Calculated properties

According to DFT (PBE), WPb₂ [P6₂22] ((0001)-plane biaxial strain: -1%) has a density of electronic states g(E) within roughly 0.2 eV on either side of the Fermi level of 0.519 states/eV per atom. According to HSE06@PBE, AgInMo₂O₈ [I-4] (external pressure of 15 GPa) has a calculated minimum vertical band gap of 2.242 eV. According to DFT (r2SCAN), Y₄AgHg₂In [R-3m] (under +3.38% shear between [0001] and [11-20]) has a density of electronic states g(E) within roughly 0.2 eV on either side of the Fermi level of 0.742 states/eV per atom, an energy relative to the unstrained structure of 2.561 meV per atom and a tangential stress of 0.908 GPa. At the DFT (PBEsol) level, Ag5CuGe2 [Pmm2] shows a ρ of 9.654 g/cm3, a mean nearest-neighbor separation of 2.777 Å, a lattice parameter a of 4.583 Å, a lattice parameter b of 5.695 Å, a unit-cell parameter c of 4.930 Å and an average nearest-neighbor distance at the 12-coordinate Ge site of 2.831 Å.